{"formula": "SbNbTe₄", "case": "isolated sheet, uniaxial ΔL/L0 = +2% along the in-plane direction orthogonal to a shortest lattice vector", "xc": "LDA", "computed E_gap [eV]": 0.00}